Computed values

crystal  space group  case  experiment  functional  remark  result
CaYB2S6  R-3  at 1 GPa  -  r2SCAN meta-GGA  -  cell parameter a 6.143 Å; lattice constant c 20.52 Å; mass per unit volume 2.547 g/cm3; average distance from each atom to its closest neighbor 1.997 Å; shortest center-to-vertex distance in the Ca coordination polyhedron 2.813 Å; distance from Ca to its farthest first-shell neighbor 2.813 Å
tetragonal TiRuIr2  P4/mmm, No. 123  -  -  DFT-LDA  doubtful: it includes the strain energy of another functional's geometry  ΔE_f -0.54 eV atom⁻¹
tetragonal ZrMnPt2  I-4m2, No. 119  ferromagnetic alignment  -  AM05  -  magnetic moment 0.90 μB per atom
orthorhombic Ba3SiBr2  Immm, No. 71  -  -  DFT (PBEsol)  -  ΔE_f -1.39 eV atom⁻¹
rhombohedral InF3  R-3c, No. 167  lattice parameters set to IrF3 values  -  DFT (PBEsol)  -  lowest zone-centre optic mode frequency (negative when imaginary) 89.80 cm⁻¹; orientationally averaged electronic relative permittivity ε_r,∞ 2.575; polarization-averaged long-wavelength refractive index 1.605; double refraction (n_e − n_o) -0.005
Li2SnGeS4  Cm  -1.5% biaxial strain in the (100) plane  -  LAK  -  average volume per atom 22.1 A^3/atom
trigonal TaSeS  P-3m1, No. 164  -  -  r²SCAN+D3(BJ)  -  average volume per atom 20.8 A^3/atom
orthorhombic Hf2ZrCo4Ge2Si2  Immm, No. 71  -  -  r2SCAN meta-GGA  -  K_0 189 GPa
zinc-blende GaN  F-43m  -2.4% uniaxial strain along [110], other dimensions held  unstrained GaN (cubic, F-43m): band gap = 3.23 eV (300 K)  DFT-LDA  -  computed direct gap E_g,dir 1.749 eV
orthorhombic CoCu5Pd3  Imm2, No. 44  at 20 GPa  -  DFT (PBEsol)  -  mean density of states in a window of roughly ±0.2 eV centred on E_F 0.888 states/eV per atom; spin polarization near E_F -64.94 %; highest spin magnetic moment among all atomic sites 1.603 Bohr magnetons
tetragonal Sr2Pt4AgSb3  P-4m2, No. 115  -  -  DFT (PBEsol)  -  average volume per atom 22.3 A^3/atom
rhombohedral RuNiF6  R-3, No. 148  lattice parameters set to FeNiF6 values  -  PBEsol+DMFT  -  computed band-gap energy 1.33 eV